Calculated properties

Task: estimate the r2SCAN+rVV10 result for the band of the symmetric Hf-C stretch of CH bonded to two C and Hf (mixed with the skeletal bend at Hf bonded to five C and three O; one mode per cell) at the reacting site before the step O-Hf(C5H5)(OH)2* + H2O → O-Hf(OH)3* + CpH (earlier: HfCp(NMe2)3 binds at O-H and loses NMe2 as HNMe2, then H2O replaces the grafted group's NMe2 with OH, releasing HNMe2 (twice)) on hydroxylated α-cristobalite SiO2(101) (single silanols, 4.9 OH/nm²) (computational cell 1.6 nm² in area) (remark: such values missed their lab check in r2SCAN+rVV10; less sure, as it couples to atoms that were held).
Answer: harmonic wavenumber 301 cm-1 and harmonic wavenumber with D in place of H 287 cm-1